{"formula": "diamond (carbon)", "case": "Si in an interstitial position, defect charge -1, spin moment 1 μ_B, phonon-electron scattering not included", "xc": "PBEsol (partly with r²SCAN force constants) + T-matrix and Boltzmann transport", "remark": "the same calculation in r2SCAN missed its lab check on dopants that give free carriers; leaves out scattering by the defect's spin or reorientation; rough, as it's largely extrapolated to long waves; from a small supercell, whose images affect the defect strongly", "lattice part of the thermal conductivity at 300 K with 1 × 10²¹ defects per cm³ [W m⁻¹ K⁻¹]": 154}
{"formula": "the gas-phase ligand exchange SiCl4 + SiH(CH3)3 → SiHCl3 + SiCl(CH3)3", "xc": "transition-state theory with Eckart tunneling on PW6B95-D3(BJ)//ωB97X-D3(BJ)", "remark": "not checked against measurements", "log10 rate constant (cm3 molecule-1 s-1, 100 °C, high-P limit)": -36.4, "log10 rate constant (cm3 molecule-1 s-1, 200 °C, high-P limit)": -31.7, "log10 rate constant (cm3 molecule-1 s-1, 300 °C, high-P limit)": -28.7, "log10 rate constant (cm3 molecule-1 s-1, 400 °C, high-P limit)": -26.5}
{"formula": "dissociative electron attachment to gas-phase AlH2(SiH3) yielding AlH(SiH3)⁻ + H", "xc": "ωB97M-V//ωB97X-D3(BJ)", "remark": "not checked against measurements", "0 K thermochemical limit for the reaction [eV]": 1.98}
{"formula": "Si (elemental silicon)", "case": "S substitutional next to an Al substitutional, charge 0, spin 1/2, about Cs symmetry, nucleus: Si with 4 Si at 2.35 to 2.36 Å, 5.78 Å from the atom with the most spin", "xc": "HSE", "remark": "the isotropic part lacks core polarization", "isotropic hyperfine constant a(²⁹Si) [MHz]": -28.0, "²⁹Si anisotropic HFCC A_aniso (A∥ = A_iso + 2A_aniso) [MHz]": -1.39}
{"formula": "V_N near the Si4O5N2/Si(001) interface", "case": "0.4 Å from interface 1 in a-Si4O5N2, coordinated by 3 Si", "xc": "HISS", "remark": "one site in one model; the defect moves or rebonds away from this site; the same calculation in HSE06 missed its lab check", "+1/0 trap level above the silicon valence band edge [eV]": 1.27}
{"formula": "cadmoselite (cadmium(II) selenide)", "case": "Cl replacing Se", "xc": "DD-RSH-CAM", "remark": "this method missed its lab check", "maximum stable charge state, q_max [e]": 1, "lowest stable charge state [e]": 0.00}
{"formula": "alpha-quartz SiO2", "sg": "P3221", "case": "C on Si's site, in its lowest form at each charge", "xc": "HSE", "remark": "the supercell may bias an open shell's anisotropy; not checked against measurements", "formation energy relative to the unstrained crystal at -1.5% hydrostatic volume strain, charge +1, Fermi energy at the valence band edge [meV]": -49, "formation energy relative to the unstrained crystal at +1.5% hydrostatic volume strain, charge +1, Fermi energy at the valence band edge [meV]": 54, "formation enthalpy change of the defect in charge state +1 with -2% equibiaxial strain in the (001) plane, Fermi energy at the valence-band edge [meV]": -139, "formation enthalpy change of the defect in charge state +1 with +2% equibiaxial strain in the (001) plane, Fermi energy at the valence-band edge [meV]": 155, "formation energy at -1% strain under [100] uniaxial stress relative to the unstrained crystal, charge state +1, energetically most favourable orientation, Fermi level at the valence band maximum [meV]": -81, "formation energy at +1% strain under [100] uniaxial stress relative to the unstrained crystal, charge state +1, energetically most favourable orientation, Fermi level at the valence band maximum [meV]": 12}
{"formula": "amorphous ZrSiO4 network", "case": "reaction Si-O + H2O → Si-OH + H-O of one molecule with one Si-O bond, one representative bond, r = 1.58 Å, attacked atom Si (neighbors O ×4), leaving atom O (neighbors Si ×1, Zr ×1, bond angle 140°)", "xc": "r²SCAN+rVV10", "remark": "a learned potential made the glass; other bonds change too", "zero-point correction ΔE_ZPE for the intact molecule adjacent to the bond before reaction (vs. isolated molecule and pristine glass) [eV]": 0.13}
{"formula": "a-In–Ga–Zn–O with cation ratio In:Ga:Zn = 2:1:1", "case": "O atom (of a hydroxyl; neighbours In at 2.17 Å (which has 6 O), In at 2.25 Å (6 O), In at 2.29 Å (6 O); H at 0.967 Å; 0.97 Å from the defect) at interstitial H (charge +1; as a hydroxyl; nearest metals In at 2.7 Å, In at 2.7 Å, In at 2.8 Å, In at 3.2 Å and Ga at 3.4 Å), 1 eV line broadening, absolute energy scale set by the measured peak of ZnO", "xc": "LAK with a full core hole on r²SCAN geometries", "remark": "such values missed their lab check; a learned potential made the glass", "O K-edge absorption onset at a cross section of 0.25 Mb [eV]": 533.36, "O K-edge XAS centroid (528–548 eV) [eV]": 539.27, "oxygen K-edge absorption peak energy (1st of 2 peaks) [eV]": 535.8, "energy of the 2nd of 2 maxima in the oxygen K-edge X-ray absorption spectrum [eV]": 539.9}
{"formula": "adsorbed AlCl3 on bare Nb(110)", "case": "0.81 intact molecules per nm²", "xc": "r²SCAN+rVV10", "remark": "at best metastable, as a reacted form is lower in r2SCAN+rVV10", "shortest Al-Nb bond length between adsorbate and surface [Å]": 2.73, "shortest Cl-Nb bond length between adsorbate and surface [Å]": 2.76, "largest change in d(Al–Cl) from the free to the adsorbed molecule [Å]": 0.156}
{"formula": "SiBr3* on Si-terminated TiSi2(021) (C49 phase, cell with a < c < b)", "xc": "rev-vdW-DF2", "remark": "this method missed its lab check; some starts fell apart, so it may be short-lived", "formation energy E_f with respect to gaseous HBr, SiH4 and H2 [eV]": -3.24}
{"formula": "the reaction Ru(cymene)(chd)(g) + 32 N2O(g) → Ru(s) + 16 CO2(g) + 11 H2(g) + 32 N2(g)", "case": "chd: 1,3-cyclohexadiene, cymene: p-cymene", "xc": "ωB97M-V with measured sublimation enthalpies", "remark": "this method missed its lab check", "change in enthalpy on reaction, ΔH, at 298 K [eV]": -94.93}